First-principles data

| Compound | Case | Method | Remark | Core-level Ti 2p binding-energy shift (relative to the same atom without the defect) [eV] |
|---|---|---|---|---|
| Hf0.5Zr0.5O2 (orthorhombic) between TiN(111) contacts | Ti atom (bonded to 3 N at 2.07 to 2.13 Å, 1 O at 2.16 Å and 1 Hf at 3.43 Å; 2.0 Å from the defect's centre; in the electrode's outer plane that the polarization points away from) at an O vacancy (1.4 Å outside the electrode's outer plane that the polarization points away from) in a stack | LAK ΔSCF on r²SCAN geometries | atoms' shifts narrowly missed their lab check; one small model of the interface; the stack's own moments are left out | -0.18 |